Simulation summary

Ge-I, substitutional Si atom paired with a substitutional N atom, at the measured lattice, charge 0, spin 1/2, about Cs symmetry, nucleus: Ge with 4 Ge at 2.45 Å, 4.0 Å from the atom with the most spin, mean of 2 alike
functional: HSE06
remark: the isotropic part lacks core polarization
isotropic ⁷³Ge hyperfine coupling a: -13.3 MHz
axial ⁷³Ge hyperfine coupling b (A∥ = a + 2b): -2.01 MHz

rutile GeO₂, Hg substituting for Ge, charge +1, spin 1/2, about D2h symmetry, nucleus: Ge with 6 O at 1.84 to 1.92 Å, 2.96 Å from the atom with the most spin, mean of 2 alike
functional: PBEsol on HSE06 geometries
remark: the isotropic part lacks core polarization
isotropic ⁷³Ge hyperfine coupling a: 1.86 MHz
axial ⁷³Ge hyperfine coupling b (A∥ = a + 2b): -0.04 MHz